DFT results

Q: What does DFT (PBEsol) give for a slab model of the (110) surface of boron phosphide (~10 Å thick, outermost P replaced by Sb)?
A: The D(E) averaged from about 0.2 eV below to about 0.2 eV above EF is 0.183 states/eV per atom.

Q: What does WC give for L12 Cu₃Pt?
A: The D(E) averaged from about 0.2 eV below to about 0.2 eV above EF is 0.444 states/eV per atom and the mean Fermi speed is 5.926 10⁵ m/s.